{"formula": "BaLaCuTe₂S", "sg": "Cmcm, orthorhombic", "xc": "r2SCAN+rVV10", "∂Eg/∂p [meV/GPa]": -61.7, "calculated dE_g/d ln V [eV]": 2.89, "calculated aV (lowest direct gap) [eV]": 1.18, "bulk modulus [GPa]": 46.8}